Computed values

[r2SCAN] Ga2InAlO4F4 in Amm2: highest phonon frequency at q = 0 for the cell used in the calculation = 761.5 cm^-1, enthalpy of mixing ΔH_mix from the P3m1 end members AlGa3O4F4 and AlIn3O4F4 = 30.37 meV per atom
[SevenNet-l3i5+D3(BJ) (machine-learned potential)] La2SeO5 in Aem2: E_form = -2.6 eV per atom
[HSE06] GaRh2B2 in I4/mmm (remark: without LO-TO splitting): highest-frequency Γ mode without LO–TO splitting = 594 cm^-1
[HSE06] AgCaCl3 in P-31m: calculated VBM–CBM gap = 4.9 eV
[PBEsol] GaTi3 in Pm-3n: K_0 = 127 GPa
[r2SCAN] GaMo2C MAX phase in P6_3/mmc, -1% biaxial strain parallel to (0001): lowest ω_opt(Γ) (< 0 if imaginary) = 79.53 cm^-1
[r2SCAN] InCu2Bi in Pmmn (remark: without LO-TO splitting): highest-frequency Γ mode without LO–TO splitting = 209 cm^-1
[HSEsol] Si4C3Ge in P-43m, P = 1.5 GPa: near-Fermi-level density of states (DOS, window half-width ≈ 0.2 eV) = 0.066 states/eV per atom
[HSE06] AlOsMn in P4/nmm, ε_[100] = +1%, uniaxial: lowest ω_opt(Γ) (< 0 if imaginary) = 126.3 cm^-1
[PBEsol] AlTlLi2Se4 in I-4, -2% biaxial strain parallel to (001): calculated VBM–CBM gap = 1.4 eV
[PET-MAD-S 1.6 (machine-learned potential)] HfMg2O4 in Pbam: orientation-averaged phonon thermal conductivity at 300 K = 5.064 W/m-K, average κ_L at 300 K (isotopically pure) = 5.099 W/m-K
[HSE06] Ag2AsPN4 in I-4: average electron effective mass = 0.32 m_0
[r2SCAN] Cs2LiInCl6 in Fm-3m, at 1 GPa: lowest ω_opt(Γ) (< 0 if imaginary) = 57.85 cm^-1, mean clamped-ion dielectric constant = 3.000, mean long-wavelength refractive index = 1.732, optical anisotropy Δn (n_e − n_o) = 0.000
[r2SCAN] BiAgLi2Br6 in R3, +2% biaxial strain parallel to (0001): out-of-plane strain normal to (0001) = -1.839 %
[HSE06] Pd2CaSb in R-3m: E_form = -0.9 eV per atom
[r2SCAN0] BaO2 in Cmcm: calculated smallest direct gap = 5.283 eV